Calculated properties

At the GGA-PBEsol level, ordered Ta₁.₅Nb₂.₅Au in Amm2 (at 8 GPa) shows a minimum optical phonon frequency ω_min at the Γ point (imaginary modes negative) of 39.36 cm^-1.
At the GGA-PBEsol level, Li₆S₂Se in I4/mmm (remark: without LO-TO splitting) shows a top zone-centre optical mode of 479 cm^-1.
According to r²SCAN, RuNbO₄ in Cmmm (remark: doubtful: the cells may be in different spin or electronic states, so their differences needn't come from the stated change) has a minimum optical phonon frequency ω_min at the Γ point (imaginary modes negative) of -177.8 cm^-1.
According to r2SCAN+SOC, CuIrMg₄ in I422 has a volume per atom of 18 A^3/atom.
According to HSE, Zn₂Ru₂CaB in P4/mmm has a c33 of 169.0 GPa, a c44 of 28.60 GPa, a Poisson's ratio (Voigt–Reuss–Hill average) of 0.301, an aggregate compressional wave velocity VP of 5.269 km/s, a vt (polycrystal) of 2.809 km/s and a Debye temperature from elastic constants of 371.8 K.
According to r2SCAN+SOC, CuAgTi₂ in P4mm has a volume per atom of 15 A^3/atom.
According to DFT-LDA, In₄NP₂Bi in P3m1 (remark: doubtful) has a near-Fermi-level density of states (DOS, window half-width ≈ 0.2 eV) of 0.210 states/eV per atom.
According to AM05, InAlMgS₄ in P222 has a ⟨ε∞⟩ of 4.963 and a zero-frequency electronic refractive index (directional average) of 2.228.
At the vdW-DF-cx level, WNb₂Zr in P4/mmm shows a theoretical energy band gap of 0.0 eV.
At the HSE level, MoAs2 in C2/m shows a theoretical energy band gap of 0.0 eV. In experiments on it, the band gap is 0 eV (a metal, no gap).
At the GGA-PBEsol level, Cd₄SSeTe₂ in R3m shows a Voigt–Reuss–Hill shear modulus of 14.63 GPa, an isotropic Young's modulus in the Voigt–Reuss–Hill (VRH) scheme of 39.76 GPa, a c11 of 70.14 GPa, a c12 of 36.42 GPa, a c13 of 33.14 GPa and a c33 of 76.92 GPa.
According to GGA-PBEsol, TiRh3 in Pm-3m (-3% uniaxial strain along [001]) has a minimum optical phonon frequency ω_min at the Γ point (imaginary modes negative) of 167.5 cm^-1.
At the HSE level, ZnCdSn2P3As in P1 (+2% biaxial strain in the (001) plane) shows a minimum optical phonon frequency ω_min at the Γ point (imaginary modes negative) of 68.75 cm^-1.
According to HSE, Pd₃W in I4/mmm (at 5 GPa) has a near-Fermi-level density of states (DOS, window half-width ≈ 0.2 eV) of 0.481 states/eV per atom and an average electron speed at the Fermi level of 5.393 10⁵ m/s.
At the HSE level, Sc₂Ba₂O₅ in P4/mmm (at 9 GPa) shows a unit-cell edge length a of 4.061 Å, a unit-cell parameter c of 7.956 Å, a ρ_calc of 5.626 g cm⁻³, a ⟨dNN⟩ of 2.172 Å, a shortest Ba nearest-neighbour distance of 2.674 Å and a distance from Ba to its farthest first-shell neighbor of 3.022 Å.
At the LDA (VWN) level, Si7C in P-4m2 shows a near-Fermi-level density of states (DOS, window half-width ≈ 0.2 eV) of 0.046 states/eV per atom.